Computed values

orthorhombic Na2Pd3O4 (Immm)
functional: HSE06 hybrid DFT
calculated electronic band gap: 2.0 eV

tetragonal Cd2GeTe4 (I-4), neutral tellurium-site vacancy
functional: r2SCAN meta-GGA
net moment change per monovacancy (ΔM_vac): 0.00 μ_B

rhombohedral La2N (R-3m), no spin
functional: r2SCAN meta-GGA
ρ: 6.05 g/cm^3
cohesion energy: 5.20 eV/atom
electronic DOS g(EF): 1.068 per eV per atom

phenakite-type Be2GeO4
functional: HSE06 hybrid DFT
calculated Eg^dir: 6.22 eV

SrCa2CdO4 (Cmmm), (201) surface
functional: r2SCAN meta-GGA
ionization potential (IP): 4.0 eV

orthorhombic HfCrSi (Pnma), no spin
functional: r2SCAN meta-GGA
B0: 188 GPa

tetragonal Y2CoGa8 (P4/mmm)
functional: r2SCAN meta-GGA
elastic shear modulus: 54 GPa
E: 134 GPa

half-Heusler LaPtBi (F-43m)
functional: r2SCAN+rVV10
B0: 89 GPa

orthorhombic Zr3GaC (Cmcm), chlorine at an interstitial site
functional: r2SCAN meta-GGA
binding energy of a single interstitial Cl atom: -0.96 eV
partial atomic volume of a single added Cl atom: 20.7 Å3
total magnetic moment of the cell with one extra Cl atom relative to the pristine cell: 0.00 μ_B

orthorhombic CuNi(CN)4 (Cmcm)
functional: r2SCAN+rVV10
maximum on-site magnetic moment: 0.70 μ_B
magnetisation μ0M: 0.00 T
lowest energy among non-FM spin configurations, referenced to FM: -1 meV per magnetic atom

LaCu (Cmcm), (150) surface
functional: r2SCAN meta-GGA
electron work function: 2.7 eV

cubic ordered InAs0.75P0.25 (P-43m)
functional: r2SCAN+rVV10
formation energy: -0.4 eV/atom

cubic CaB12 (100) (Fm-3m)
functional: r2SCAN meta-GGA
E_surf: 2.4 J/m²

orthorhombic TlCuZrTe3 (Cmcm)
functional: HSE06 hybrid DFT
calculated Eg^dir: 0.39 eV
calculated band gap with SOC: 0.08 eV

Bi7PtSb24S48 (P1)
functional: r2SCAN+rVV10
volume per atom: 25 Å³/atom

orthorhombic BaPd2Ga (Pmmn)
functional: r2SCAN+rVV10
ρ: 7.52 g/cm^3
signed distance to the hull of all other phases (positive above): 8 meV/atom
cohesion energy: 4.25 eV/atom
electronic DOS g(EF): 0.32 per eV per atom